In2La5K2Te6 [P-3m1, #164] / DFT-PBEsol / atomic volume 34 Å^3/atom
GaSr4NaAs2Te3 [P21/c, #14] / r²SCAN+rVV10 / formation energy from the elements -1.5 eV atom⁻¹
InTi2B2 [P-6m2, #187] / DFT-r2SCAN / magnetic moment per atom 0.0 Bohr magnetons per atom
MgSnP2 [Pna21] / the study of doping limits (r²SCAN, against HSE06's band edges) / p-type doping limit above the VBM 0.60 eV / depth of the n-type pinning level below the bottom of the conduction band 0.32 eV / lower of the n-type and p-type doping limits 0.32 eV
Sr2ZrTiO6 [P21/c] / DFT-r2SCAN / G 87 GPa / modulus of elasticity in tension 224 GPa
KAcO [P4/nmm] / DFT-r2SCAN / max. atomic moment 0.03 μB
aluminium sulphide [R-3c, #167] / HSE06+D3 / magnetic moment per atom 0.0 Bohr magnetons per atom
SnHgAgRh [F-43m, #216] / r²SCAN+rVV10 / computed band gap 0.0 eV
La2PbSe4 [I-42d, #122], neutral point defect V(Se), Se-rich / r²SCAN+rVV10 / E_form 3.6 eV
andradite (Fe2Ca3Si3O12) / r²SCAN+U+rVV10 / G 89 GPa / modulus of elasticity in tension 226 GPa; vs experiment: shear modulus = 90 GPa (andradite garnet)
TiCrNaO4 [Pmmn, #59] / DFT-r2SCAN / bulk modulus 88 GPa
Re3W2O2N8H5 [Cm, #8] / r²SCAN+rVV10 / computed min. direct gap 1.89 eV